Task: estimate the DFT-LDA result for α-Bi2O5Se.
Answer: hole mass (harmonic mean over directions) 1.890 m_e

Task: estimate the MACE-MPA-0 (machine-learned potential) result for SiGe2N4 [Pm].
Answer: volume 11.9 Å³ per atom

Task: estimate the SevenNet-l3i5 (machine-learned potential) result for orthorhombic HfO8Ti2W [Imm2, orthorhombic] (-1.6% uniaxial strain along [010]).
Answer: energy relative to the unstrained cell 3.153 meV/atom and uniaxial stress, positive in tension -5.489 GPa

Task: estimate the GGA-PBEsol result for cubic ordered Cd0.5Mg0.5Ga2O4 [F-43m, cubic] (+2% biaxial strain in the (001) plane, other dimensions held).
Answer: mean distance to the nearest neighbour 2.026 Å, shortest distance from O to its first shell of neighbours 2.005 Å and longest distance from O to its first shell of neighbours 2.136 Å